DFT results

| Formula | Space group | Theory | Result |
|---|---|---|---|
| CdRb2O2 | No. 60 | r2SCAN | V_zz at the O nucleus -5.23 ×10²¹ V/m²; η_Q(O) 0.77; magnitude of e²qQ/h at the O site 3.24 MHz; highest ν_NQR(O) 0.890 MHz |
| Cu2BiBa2S5 | No. 12 | r2SCAN | V_zz at the Ba nucleus -3.55 ×10²¹ V/m²; η_Q(Ba) 0.01; magnitude of e²qQ/h at the Ba site 20.3 MHz; highest ν_NQR(Ba) 10.1 MHz; V_zz at the Bi nucleus 3.72 ×10²¹ V/m²; η_Q(Bi) 0.55 |
| C9H11BBrF4FeO2Sb | No. 2 | r²SCAN+rVV10 | V_zz at the B nucleus 0.31 ×10²¹ V/m²; η_Q(B) 0.40; magnitude of e²qQ/h at the B site 0.300 MHz; highest ν_NQR(B) 0.154 MHz; V_zz at the Br nucleus 47.0 ×10²¹ V/m²; η_Q(Br) 0.05 |
| ScAu4Al3 | R-3m | r2SCAN | V_zz at the Sc nucleus 0.14 ×10²¹ V/m²; η_Q(Sc) 0.00; magnitude of e²qQ/h at the Sc site 0.766 MHz; highest ν_NQR(Sc) 0.164 MHz |
| SrAg2MgF6 | P21/c | r2SCAN | V_zz at the Mg nucleus -0.47 ×10²¹ V/m²; η_Q(Mg) 0.90; magnitude of e²qQ/h at the Mg site 2.26 MHz; highest ν_NQR(Mg) 0.608 MHz |
| Au3Cu2Pd4 | No. 12 | r2SCAN | V_zz at the Cu nucleus -1.12 ×10²¹ V/m²; η_Q(Cu) 0.45; magnitude of e²qQ/h at the Cu site 5.94 MHz; highest ν_NQR(Cu) 3.07 MHz |
| Ga2Zn2MgCa | No. 164 | r2SCAN | V_zz at the Ga nucleus 9.20 ×10²¹ V/m²; η_Q(Ga) 0.00; magnitude of e²qQ/h at the Ga site 38.0 MHz; highest ν_NQR(Ga) 19.0 MHz |
| Rb2CeB2O6 | No. 166 | r2SCAN | V_zz at the B nucleus 2.63 ×10²¹ V/m²; η_Q(B) 0.00; magnitude of e²qQ/h at the B site 2.59 MHz; highest ν_NQR(B) 1.29 MHz; V_zz at the O nucleus -5.68 ×10²¹ V/m²; η_Q(O) 0.74 |
| BiSrO3 | No. 167 | r2SCAN | V_zz at the Sr nucleus 8.14 ×10²¹ V/m²; η_Q(Sr) 0.00; magnitude of e²qQ/h at the Sr site 60.0 MHz; highest ν_NQR(Sr) 10.0 MHz; V_zz at the Bi nucleus 3.29 ×10²¹ V/m²; η_Q(Bi) 0.00 |
| VMoO2 | Pc | r²SCAN+U | V_zz at the V nucleus -7.43 ×10²¹ V/m²; η_Q(V) 0.41; magnitude of e²qQ/h at the V site 9.34 MHz; highest ν_NQR(V) 1.97 MHz; V_zz at the Mo nucleus -15.3 ×10²¹ V/m²; η_Q(Mo) 0.15 |
| europium stannate pyrochlore | - | r2SCAN | V_zz at the Sn nucleus 8.22 ×10²¹ V/m²; η_Q(Sn) 0.00 |
| C16H16FNO3 | No. 4 | r²SCAN+rVV10 | V_zz at the N nucleus -9.04 ×10²¹ V/m²; η_Q(N) 0.17; magnitude of e²qQ/h at the N site 4.47 MHz; highest ν_NQR(N) 3.54 MHz; V_zz at the F nucleus 27.2 ×10²¹ V/m²; η_Q(F) 0.17 |